α-GaN, (Cd<sub>Ga</sub> + S<sub>N</sub>) complex, charge +1, spin 1/2, about C1 symmetry, nucleus: Ga with 4 N at 1.93 to 1.95 Å, 1.95 Å from the atom with the most spin, the lower in isotropic coupling's size of 2 such by DD-PBE0 on HSE06 geometries → ⁶⁹Ga quadrupole coupling constant 11.1 MHz, N↑ − N↓ in the atom's Voronoi cell -0.003 electrons
beta-Ga<sub>2</sub>O<sub>3</sub> [C2/m], (Li<sub>Ga</sub> + Li<sub>i</sub>) complex, charge 0, spin 1/2, on the Ga site with 4 O at a mean 1.84 Å, about C1 symmetry, nucleus: Ga with 4 O at 1.81 to 1.88 Å, 1.88 Å from the atom with the most spin by r2SCAN on HSE06 geometries (remark: a lower, rearranged state exists) → ⁶⁹Ga quadrupole coupling constant -22.9 MHz, N↑ − N↓ in the atom's Voronoi cell -0.006 electrons